First-principles data

compound  system  functional  remark  d(Hf–N) at the TS (bond cleaved) [angstrom]  lower bound on ν‡ (imaginary mode, absolute value) [cm⁻¹]
bare TiN(100) surface  reaction Hf(NMe2)4 → Hf(NMe2)3* + NMe2* (dissociative adsorption), periodic surface cell, 1.16 nm²  r2SCAN+rVV10  crowded by its periodic images; its electronic state is in doubt  3.47  160